{"compound": "amorphous Al2O3 on β-Ga2O3(-201)", "system": "O atom (bonded to 3 Al at 1.76 to 2.08 Å; 4.8 Å from the defect's centre; 3.5 Å into the amorphous Al2O3 from the other interface) at an O vacancy (charge 0; 5.4 Å into the amorphous Al2O3 from the interface) in a stack", "method": "HSE06 ΔSCF", "remark": "atoms' shifts narrowly missed their lab check; one small model of the interface; the glass has partly ordered; includes this model's interface dipole", "O 1s core-level shift (CLS) relative to the mean line inside the defect-free β-Ga2O3 [eV]": -0.19}
{"compound": "tetragonal P42/nmc HfO2 with Sc substituting 6.25% of the cation sites and charge-compensating vacancies on 1.56% of the O sites", "system": "on a (111) polar-phase template at +1% epitaxial strain, in its own energetically favored orientation, one Hf30Sc2O63 quasirandom configuration", "method": "r2SCAN+rVV10", "remark": "the tetragonal cell is distorted, and is tetragonal only on average", "Bader charge of Sc (average) [e]": 2.12}
{"compound": "gaseous Ir(acac)(cod)", "system": "name: (acetylacetonato)(1,5-cyclooctadiene)iridium", "method": "binary-encounter-Bethe (BEB) theory on G0W0 levels//ωB97X-D3(BJ)", "remark": "not checked against measurements", "total electron ionization cross section at 50 eV [Å²]": 45.0, "total electron ionization cross section at 70 eV [Å²]": 47.2, "total electron ionization cross section at 100 eV [Å²]": 45.7, "total electron ionization cross section at 200 eV [Å²]": 36.2, "total electron ionization cross section at 500 eV [Å²]": 21.3, "total electron ionization cross section at 1000 eV [Å²]": 12.9}
{"compound": "hydroxylated monoclinic HfO2(-111), with 2.3 terminal OH and 2.3 bridging OH per nm²", "system": "O atom (bonded to C, and to Hf of the surface; accepting an H bond from O) of intact adsorbed 2,2,6,6-tetramethyl-3,5-heptanedione (enol), coverage 0.57 per nm²", "method": "HSE06 ΔSCF on r2SCAN+rVV10 geometries", "remark": "not checked against measurements; at best metastable, as a reacted form is lower", "core-level O 1s binding-energy shift (relative to O bonded to C in gaseous Hthd) [eV]": 0.39}
{"compound": "wurtzite AlN", "system": "Zn_Al–Ti_Al, charge -1, spin 1/2, about Cs symmetry, nucleus: N with 3 Al at 1.87 Å and 1 Ti at 2.10 Å, 2.1 Å from the atom with the most spin", "method": "HSE06 hybrid DFT", "p-orbital spin population in the atom's PAW sphere [electrons]": 0.002}
{"compound": "Pca2₁ ZrO2 with Al on 6.25% and Ta on 6.25% of the cation sites", "system": "(001) epitaxial film, biaxial strain of 0%, alloy modelled by one Zr28Al2Ta2O64 SQS, spatially uniform switching where the spacer layers turn polar and the polar layers turn into spacers", "method": "r2SCAN+rVV10", "mean distance moved by the anions relative to the cations [Å]": 0.492, "path-averaged Z* per anion [e]": -1.97}
{"compound": "glassy Al3O3N", "system": "reaction Al-O + HBr → Al-Br + H-O of one molecule with one Al-O bond, on average for 3 bonds taken as representative", "method": "r2SCAN+rVV10", "remark": "this method missed its lab check on reaction energies; a learned potential made the glass; the search is unsure in glasses with a metal; many such bonds gave no path; at some sites the attacked bond doesn't fully break; at some sites it includes a lasting rearrangement of the glass", "ΔrE relative to the infinitely separated molecule and glass, negative if exoergic [eV]": 3.39}
{"compound": "dissociation of adsorbed SiHF2 into adsorbed SiF2 and H on Pt(111)", "method": "rev-vdW-DF2", "remark": "not checked against measurements", "reaction energy for separately adsorbed reactants and products [eV]": -1.06}
{"compound": "one O atom on free-standing monolayer 1H-MoS2 with two S vacancies, one in each face and as close as they can be", "method": "r2SCAN+rVV10", "remark": "r2SCAN+rVV10 missed the one such barrier measured; bonds of the sheet break open", "ETS for permeation (relative to the free atom) [eV]": -5.89, "ETS for penetration relative to ½ O2 [eV]": -3.09, "transmission transition-state energy referenced to the adsorbed atom on the undefected layer [eV]": -2.51}
{"compound": "cubic diamond (C)", "system": "C_i–B_C, most stable geometry for each charge state", "method": "DD-r2SCAN", "remark": "the spin is unsure", "ε(0/-1) − Ev [eV]": 2.35, "pressure coefficient of the energy separation from the VBM up to the (0/-1) level [meV/GPa]": 7, "pressure coefficient of EC − ε(0/-1) [meV/GPa]": -1}
{"compound": "amorphous indium gallium zinc oxide with an atomic ratio of In:Ga:Zn = 1:3:6", "system": "O atom (bonded to 2 Ga and 1 Zn; to 1 Ga and 2 Zn without the defect; 2.37 Å from the defect) at an O vacancy (charge +2; the missing O was bonded to 1 Ga and 3 Zn; nearest metals Zn at 1.7 Å, Ga at 2.3 Å, Ga at 2.6 Å, Zn at 2.8 Å and Zn at 2.8 Å)", "method": "HSE06 on r2SCAN geometries", "remark": "such values missed their lab check; a learned potential made the glass; includes a lasting rearrangement of the glass", "¹⁷O quadrupolar coupling constant C_Q [MHz]": 5.13}
{"compound": "tetragonal BaTiO3", "space_group": "P4mm, #99", "system": "(101) surface, tetragonal perovskite structure, 17.2 Å slab, relaxed in the 1×1 cell, cut between atomic planes 0.05 Å apart, with O outermost on both sides, on one of the slab's two faces, for the Ba atom 1.06 Å below the outermost atom", "method": "r2SCAN meta-GGA", "remark": "in r2SCAN the structure is unstable, or nearly so, even before it's strained; may depend on the slab's thickness", "out-of-plane displacement Δz from the bulk site (positive outward) [Å]": 0.08, "in-plane displacement from the bulk position, smallest of 2 distinct values [Å]": 0.16, "lateral displacement from the bulk site, the higher of its 2 distinct values [Å]": 0.21, "partial charge from Bader analysis [e]": 1.59, "closest Ba-O contact [Å]": 2.652}
{"compound": "amorphous ZrO2 film on amorphous Al2O3", "system": "O atom (bonded to 3 Zr at 2.04 to 2.30 Å; 1.7 Å from the defect's centre; 5.6 Å into the amorphous ZrO2 from the interface) at an O vacancy (charge +2; 5.6 Å into the amorphous ZrO2 from the interface) in a stack", "method": "HSE06 ΔSCF", "remark": "atoms' shifts narrowly missed their lab check; one small model of the interface; includes a wider rearrangement of the stack", "change in the same atom's O 1s binding energy on introducing the defect [eV]": -0.21}
{"compound": "amorphous In-Ga-Zn oxide (In:Ga:Zn = 2:3:1)", "system": "O atom (bonded to 1 In, 2 Ga and 1 Zn; 3.65 Å from the defect) at interstitial H (charge -1; as H on metal; nearest metals In at 1.9 Å, In at 2.0 Å, Ga at 2.7 Å, In at 3.1 Å and Zn at 3.2 Å)", "method": "r2SCAN meta-GGA", "remark": "such values missed their lab check; a learned potential made the glass; usually not the lowest form at this charge; includes a lasting rearrangement of the glass", "¹⁷O quadrupolar coupling constant C_Q [MHz]": -2.92, "asymmetry parameter of the nuclear quadrupole interaction": 0.89}
{"compound": "Hf0.5Zr0.5O2 (polar orthorhombic Pca2₁) doped with Be on 3.12% of the cation sublattice and charge-balanced by vacancies on 1.56% of O sites", "system": "(001)-oriented film at +2% epitaxial strain, biaxial, one Zr16Hf15BeO63 special quasirandom structure, uniform switching through the Pbcm phase, oxygen ions passing through the cation planes", "method": "r2SCAN meta-GGA", "remark": "not checked against measurements", "switching barrier Eb [meV per formula unit]": 165.3, "energy of the switched state referenced to the as-built state, dopants staying on the same sites [meV per formula unit]": 0.5, "ferroelectric polarization Ps along c, half of the total reversal 2P_s [μC/cm2]": 75.5}
{"compound": "clean Ge(001)-2×1", "system": "reaction SiH2Cl2(g) → SiHCl2* + H* (dissociative adsorption; SiHCl2 goes to the B atom and H to the Ge atom) at the two atoms of one dimer (bare Ge and bare B), 2.56 nm² cell", "method": "RPBE//r2SCAN+rVV10", "remark": "not checked against measurements", "ΔE_rxn from the separated reactants to the product, at the most favourable site found [eV]": -1.06}
{"compound": "α-GeSe", "space_group": "Pnma, #62", "system": "Ta_Ge", "method": "DD-RSH-CAM", "remark": "a charge may not be stable; unreliable, as a larger cell changes the relaxation energy greatly", "E_rel (e⁻ capture at q = +1) [eV]": 0.50}
{"compound": "Zr migration along the Σ5 (210)[001] symmetric tilt grain boundary in fcc Rh", "method": "RPBE", "remark": "the same calculation in r2SCAN missed its lab check", "substitutional Zr energy relative to the most stable Zr site there [eV]": 0.00, "substitutional zirconium–rhodium vacancy pair energy relative to the most stable zirconium state there [eV]": 0.19, "excess energy of interstitial or interstitialcy Zr over the most favorable Zr state there [eV]": 0.91}
{"compound": "cubic Mo", "space_group": "Im-3m, #229", "system": "Ta_Mo-C_i pair, cell with 108 lattice sites, defect–defect distance 2.22 Å, 4 bridging host atoms, C 5-fold coordinated to Mo", "method": "r2SCAN meta-GGA", "remark": "not checked against measurements", "E_bind (> 0 attractive, < 0 repulsive) [eV]": 0.163}
{"compound": "C diffusion along the coincidence interface of Cu(111) with Ti(0001)", "system": "matched at 4:3 surface cells, rotated by 30°, Ti strained by -0.6% and -0.6%", "method": "DFT (PBEsol)", "remark": "the same calculation in r2SCAN missed its lab check; an idealized interface; the defect probably lies lower away from the interface", "Q along [-101] (formation + migration) [eV]": 0.25, "Q along [1-21] (formation + migration) [eV]": 0.25, "change in diffusion activation energy from bulk to boundary (direction of lowest activation energy) [eV]": -0.95, "minimum Qgb plus segregation energy, relative to lattice diffusion [eV]": -3.12}
{"compound": "β-Si3N4(0001) with 6.0 OH and 6.0 NH per nm², after adsorbing 1.3 HCl per nm²", "system": "1.50 nm² cell", "method": "rev-vdW-DF2//r2SCAN+rVV10", "remark": "a rebuilt layer, which a real surface needn't reach; the starting surface has a lower form", "shift of the vacuum level from the unmodified surface, relative to the potential deep in the slab [eV]": 0.02}
{"compound": "wurtzite GaN", "space_group": "P63mc, #186", "system": "Sc_Ga–Mn_Ga, charge 0, spin 2, about Cs symmetry, nucleus: N with 3 Ga at 1.95 Å and 1 Mn at 2.04 Å, 2.04 Å from the atom with the most spin", "method": "HSE06 hybrid DFT", "p-orbital spin population in the atom's PAW sphere [electrons]": 0.029}
{"compound": "amorphous indium gallium zinc oxide with an atomic ratio of In:Ga:Zn = 1:3:2", "system": "Ga atom (bonded to 4 O; 3.96 Å from the defect) at an O vacancy holding one H (charge +1; as H on metal; the missing O was bonded to 2 Ga and 1 Zn; nearest metals Ga at 1.8 Å, Zn at 2.0 Å, Ga at 2.8 Å, Zn at 3.3 Å and Ga at 3.5 Å)", "method": "r2SCAN meta-GGA", "remark": "not checked against measurements; a learned potential made the glass; includes a lasting rearrangement of the glass; without the cell's charged background, about 0.2 eV higher per unit of positive charge; with the core hole its sign may differ", "initial-state contribution to the Ga 1s binding energy shift from the average over Ga atoms in the defect-free film [eV]": 0.00, "ΔEB(Ga 1s, initial state) with respect to the same site in the defect-free cell [eV]": -0.11}
{"compound": "dissociation of adsorbed N2O into N2* and O* on Ru(0001) carrying 0.6 p-cymene per nm²", "system": "1.59 nm² cell, cymene: p-cymene", "method": "optB88-vdW//rev-vdW-DF2", "remark": "the same calculation in rev-vdW-DF2 missed its lab check on clean surfaces' barriers; the clean surface's value is doubtful; the clean surface's cell may differ in width", "ΔETS relative to the clean surface (gas-phase reference for both) [eV]": -0.05}
{"compound": "the reaction Ru(acac)2(CO)2* → Ru(acac)(CO)2* + acac* on Al-terminated RuAl(100) precovered with 11.2 H per nm²", "system": "1.61 nm² cell, acac: acetylacetonate", "method": "RPBE//rev-vdW-DF2", "remark": "the clean surface was searched harder than the layer; the saddle is mainly another motion than the bond's breaking; it binds differently on the clean surface", "ΔETS relative to the clean surface (gas-phase reference for both) [eV]": -0.51}
{"compound": "rutile TiO2", "space_group": "P42/mnm", "system": "F on O's site next to Mg on Ti's site, charge 0, spin 1/2, about C1 symmetry, nucleus: O with 3 Ti at 1.92 to 2.05 Å, 2.77 Å from the atom with the most spin, mean of 2 alike", "method": "r2SCAN on HSE06 geometries", "remark": "this charge is never the stable one", "CQ(¹⁷O) [MHz]": 1.37, "net unpaired spin inside the atomic Voronoi polyhedron [electrons]": 0.024}
{"compound": "amorphous In-Ga-Zn oxide (In:Ga:Zn = 5:1:6)", "system": "O atom (bonded to 3 In and 1 Zn; 2.64 Å from the defect) at interstitial H (charge +1; as a hydroxyl; nearest metals Zn at 2.4 Å, Ga at 2.6 Å, Zn at 2.6 Å, Zn at 2.7 Å and In at 2.8 Å)", "method": "HSE06 on r2SCAN geometries", "remark": "such values missed their lab check; a learned potential made the glass", "¹⁷O quadrupolar coupling constant C_Q [MHz]": 4.26}
{"compound": "glassy GeS2", "system": "one HCl molecule, solute at rest in its lowest-energy site in one amorphous cell, centred 3.56 Å from the nearest atom of the solute-free host, minimum solute–host separation r(H–S) = 2.33 Å", "method": "r2SCAN+rVV10", "remark": "a learned potential made the glass; for the intact gas, which may also react with the glass", "net molecular charge (Bader) [e]": -0.06, "molecular bond distance d_mol [Å]": 1.304, "maximum atomic displacement of the glass [Å]": 0.06, "glass-network distortion energy ΔE_dist [eV]": 0.01}
{"compound": "amorphous indium gallium zinc oxide with an atomic ratio of In:Ga:Zn = 2:1:3", "system": "O atom (neighbours Zn at 1.91 Å (which has 4 O), Ga at 1.91 Å (4 O), Zn at 1.96 Å (4 O), In at 2.26 Å (6 O); 2.78 Å from the defect) at an O vacancy (charge 0; the missing O was bonded to 2 In and 1 Zn; nearest metals In at 2.0 Å, Zn at 2.3 Å, In at 2.6 Å, Zn at 2.6 Å and In at 3.0 Å)", "method": "r2SCAN with a full core hole", "remark": "such values missed their lab check; a learned potential made the glass; it may ionize in a larger cell", "O K-edge NEXAFS onset shift referenced to the same atom without the defect [eV]": -0.32, "O K-edge XAS spectral centroid relative to that of the same atom in the absence of the defect [eV]": -0.12}
{"compound": "(2×1)-reconstructed Ge(100) surface with each dimer atom capped by a single H", "system": "etch step (*Ge)2(*GeH)GeF + HF(g) + NH3(g) → (*Ge)2GeF2 + *GeH2 + NH3(g) (HF breaking the Ge-Ge dimer bond, with NH3 as the proton's relay), supercell cross-section 1.28 nm²", "method": "r2SCAN+rVV10", "remark": "this method missed its lab check on barriers", "Ea (from the adsorbed state) [eV]": 0.84, "largest forward energy span between any two states of the reaction profile, including desorption [eV]": 0.84}
{"compound": "O interstitial near the m-HfO2(001)/a-SiO2 interface", "system": "0.3 Å into the monoclinic HfO2 from interface 2, bonded to 2 Si at charge +2, bonded to 2 Si at charge -2", "method": "HSE06 hybrid DFT", "remark": "one site in one model; the defect moves or rebonds away from this site", "spin-only total magnetic moment of the supercell, charge state +2 [Bohr magnetons]": 0.00, "d_min of the O atom (bond to Si, q = +2) [Å]": 1.593, "IAO atomic charge of O for the defect in charge state +2 [e]": -0.93}
{"compound": "pristine (-111) facet of m-ZrO2", "system": "C atom (bonded to 3 F and C) of intact adsorbed CF3COOH, adsorbate coverage of 0.75 per nm²", "method": "HSE06 ΔSCF on r2SCAN+rVV10 geometries", "remark": "not checked against measurements; at best metastable, as a reacted form is lower; a bond of the surface opens", "C 1s core-level shift with respect to C bound to 3 F and another C in gaseous CF3COOH [eV]": -2.24}